First-principles data

1. gaseous NbCl4(NHtBu)⁻, doublet, anion of: (tert-butylamido)tetrachloroniobium: ωB97X-D3(BJ) zero-point energy 3.910 eV
2. Ir(111), with a quarter layer of O in fcc hollows (2×2), band of the C-H stretch of CH bonded to two C and Ir (the higher in wavenumber of 2 such; 4 modes per cell) at the reacting site after the step RuCp2 → Ru(C5H5)* + C5H5*, 1.0 nm² cell: DFT (PBEsol) (remark: the product may have lower forms) mean length of the stretching bonds 1.094 Å
3. substitution of Si by Ni at the coincidence interface formed by the Si-terminated (111) surface of CoSi2 and the (0001) surface of β-Si3N4, one solute atom per 0.49 nm², matched at 4:1 surface cells, rotated by 0°, Si3N4 strained by -1.2% and -1.2%: DFT (PBEsol) (remark: the same calculation in r2SCAN missed its lab check; an idealized interface, with no sites tried inside the Si3N4; depends on the coverage, as the cell is narrow; the fracture surfaces are metastable) Rice-Wang change in the work of separation per solute atom (negative if embrittling) (solute on the CoSi2 fracture surface) -0.50 eV
4. OH-terminated amorphous SiO2 (4.1 OH nm⁻²), band of the Hf-O stretch of OH bonded to Hf (one mode per cell) at the reacting site after the step (O)2Hf(NEtMe)2* + H2O → (O)2Hf(NEtMe)(OH)* + HNEtMe (earlier: Hf(NEtMe)4 binds at O-H and loses NEtMe as HNEtMe, then the grafted group loses NEtMe as HNEtMe to another O-H), 1.5 nm² cell: rev-vdW-DF2 (remark: such values missed their lab check in r2SCAN+rVV10; one small patch, and a learned potential made the glass; the product may have lower forms; less sure, as it couples to atoms that were held) harmonic wavenumber 672 cm-1
5. gaseous InCl3(OH2), name: aquatrichloroindium: binary-encounter-Bethe (BEB) theory on G0W0 levels//ωB97X-D3(BJ) (remark: not checked against measurements) total electron-impact ionization cross section at 12 eV 0.170 Å², total electron-impact ionization cross section at 15 eV 2.43 Å², total electron-impact ionization cross section at 20 eV 6.20 Å², total electron-impact ionization cross section at 30 eV 11.2 Å², total electron-impact ionization cross section at 50 eV 15.4 Å², total electron-impact ionization cross section at 70 eV 16.3 Å²
6. initially clean Ge(100)-p(2×2) (asymmetric dimers) with 1.6 Br/nm² added, recoil ejection of GeBr from the surface, kick along the outward normal to the group GeBr as a whole, which has 3 Ge-Ge bonds to the surface and whose Ge lies 2.18 Å below the highest atom, 1.28 nm² cell at 0 K, one trajectory after a recoil of 6.775 eV: r²SCAN molecular dynamics kinetic energy of the GeBr along the normal (at 20.48 fs) 5.86 eV, kinetic energy of the GeBr along the normal (at 39.89 fs) 4.32 eV, kinetic energy of the GeBr along the normal (at 61.03 fs) 3.18 eV, kinetic energy of the GeBr along the normal (at 89.19 fs) 2.30 eV, kinetic energy of the GeBr along the normal (at 120 fs) 1.58 eV, kinetic energy of the GeBr along the normal (at 158.44 fs) 0.93 eV
7. Be diffusion along the coincidence-site-lattice interface between Rh(111) and Al-terminated α-Al2O3(0001), matched at 3:1 surface cells, rotated by 30°, Al2O3 strained by -2.2% and -2.2%: DFT (r2SCAN) (remark: this method missed its lab check; an idealized interface; the cell's two interfaces act on each other across the thin layer) migration barrier of the Be interstitial or interstitialcy (along [-101]) 1.61 eV, migration barrier of the Be interstitial or interstitialcy (along [1-21]) 1.61 eV
8. unsupported 8-cation-layer (011) slab cleaved from ferroelectric o-Hf0.5Zr0.5O2 (Pca21), polar axis c, Hf and Zr in alternate planes, 1×2 cell, with 3 × (OH⁻ added on the positive face and H⁺ added on the negative face) per 75 Å² cell: r²SCAN+rVV10 (remark: not checked against measurements; it may have no barrier to the lower form; sensitive to the arrangement of H; only metastable) vacuum level at the polarization's positive face minus that at its negative face -0.19 eV
9. elementary step CH3CH2I* → CH3CHI* + H* on CO-covered Rh(111) with 9.9 preadsorbed CO per nm², 1.01 nm² cell: RPBE//rev-vdW-DF2 (remark: the layer rearranges into a higher form than its reference, and a lower one may exist; an adsorbed state may be short-lived) reverse activation barrier from the separately adsorbed products 0.32 eV
10. isolated Sn adatom on the clean, W-terminated WC(0001) surface, unreacted with the surface: RPBE (remark: the same calculation in r2SCAN+rVV10 missed its lab check) binding energy against the free atom (positive if bound) 3.42 eV
11. MoC (space group P-6m2, No. 187), C-site Pt (PtC), rich limits set by the pure elements or spontaneous vacancies, ignoring other compounds: PBEsol on r²SCAN geometries (remark: not checked against measurements) solution energy (Mo-rich, Pt from bulk Pt) 6.64 eV, solution energy (C-rich, Pt from bulk Pt) 7.09 eV
12. borophosphosilicate glass with a 3:2:14 molar ratio of boron to phosphorus to silicon (model composition Si28B6P4O75), reaction Si-O + HCl → Si-Cl + H-O of one molecule with one Si-O bond, at one 1.6 Å bond picked for a low product, with the attacked Si bonded to 4 O, and the leaving O to 1 B and 1 Si at an angle of 140° to the bond: rev-vdW-DF2 on r²SCAN+rVV10 geometries (remark: the same calculation in r2SCAN+rVV10 missed its lab check on reaction energies; the glass is a bond-switching model) reaction energy (from the free gas and the empty glass, negative if favourable) -0.14 eV